ScAl₃O₆ (R3, #146) | r2SCAN meta-GGA | computed largest energy gap near the Fermi level 5.722 eV | computed gap between the highest occupied and lowest unoccupied levels 5.722 eV
SiO₂ (Ima2, #46), point defect Vac(O)⁰ (site 3 of 3), 36-atom cell, O-rich | DFT (PBEsol) | defect formation energy 5.4 eV